First-principles data

TiCu2Zn (#216) | DFT-r2SCAN | real dielectric function ε_1(633 nm): 1.8 | ε″(633 nm): 14
TbNiGa (#62) | DFT-r2SCAN | heat of formation: -0.7 eV per atom
Y2TaPt4Si3 (#115) | DFT-r2SCAN | Y 4d partial density of states at the Fermi level per eV per Y atom: 0.70 | Ta 5d partial density of states at the Fermi level per eV per Ta atom: 0.55 | Pt 5d partial density of states at the Fermi level per eV per Pt atom: 0.33 | Si 3p partial density of states at the Fermi level per eV per Si atom: 0.28
NbSBr3 (C2/c) | r2SCAN+rVV10 shifted to the HSE06 gap | RI (long-wavelength limit): 2.39 | optical dielectric constant: 5.72 | optical constant n at 589 nm: 2.68 | birefringence in the long-wavelength limit: 0.372 | Δn at 589 nm: 0.604 | photon energy hν at the 1 per micron onset of direct absorption: 2.04 eV
Cu3SiSe2S2 (#5) | DFT-r2SCAN | occupied S 3p band center relative to the Fermi level: -4.24 eV
Mg2Rh3As (R-3m) | DFT-r2SCAN | incompressibility: 153 GPa
Rb2PmUTe4 (P2/m) | r2SCAN+rVV10 | electron mass 2° off the ab-plane normal: 0.71 mₑ | effective electron mass m*_e (⊥ to that direction): 0.38 mₑ
Sc11In9Ga4 (#65) | DFT-r2SCAN | Sc 3d partial density of states at the Fermi level per eV per Sc atom: 0.65 | In 5s partial density of states at the Fermi level per eV per In atom: 0.019 | In 5p partial density of states at the Fermi level per eV per In atom: 0.13 | Ga 4s partial density of states at the Fermi level per eV per Ga atom: 0.011 | Ga 4p partial density of states at the Fermi level per eV per Ga atom: 0.16
Ca3GaAs3 (#64) | r2SCAN+rVV10 shifted to the HSE06 gap | refractive index along the a axis at 589 nm: 3.83 | refractive index n_b at 589 nm: 3.55 | refractive index n in the crystallographic c direction at λ = 589 nm: 3.69
Na2CoSe2 (#72) | DFT-r2SCAN | Bader partial charge averaged over Na sites: 0.85 e | Bader partial charge averaged over Co sites: 0.68 e | Bader partial charge averaged over Se sites: -1.19 e
C13H10BrNO (P-1) | r2SCAN+rVV10 | absolute value of the nuclear quadrupole coupling constant of nitrogen: 3.59 MHz | highest zero-field quadrupole resonance frequency of the N nuclei: 2.91 MHz | electric field gradient V_zz at Br: 73.4 ×10²¹ V/m² | asymmetry parameter of the electric field gradient at Br: 0.11 | absolute value of the nuclear quadrupole coupling constant of bromine: 548 MHz | highest zero-field quadrupole resonance frequency of the Br nuclei: 275 MHz
Ni3Zn2Al8 (#65) | DFT-r2SCAN | heat of formation: -0.3 eV per atom
Cr4Rh4Pt5 (I4/m) | DFT-r2SCAN | Bader partial charge averaged over Cr sites: 1.03 e | Bader partial charge averaged over Rh sites: -0.26 e | Bader partial charge averaged over Pt sites: -0.61 e
BiSc6Te5 (#12) | r2SCAN+rVV10 | R at λ = 450 nm: 32 % | R at λ = 550 nm: 25 % | R at λ = 633 nm: 24 % | R at λ = 650 nm: 24 %
Ba2TeSe5 (Cm) | r2SCAN+rVV10 | calculated SOC-corrected minimum direct gap: 0.69 eV
BaCaPt8B2 (#191) | DFT-r2SCAN | average Bader volume per Ba atom: 22.5 Å^3 | average Bader volume per Ca atom: 12.6 Å^3 | average Bader volume per Pt atom: 19.2 Å^3 | average Bader volume per B atom: 6.2 Å^3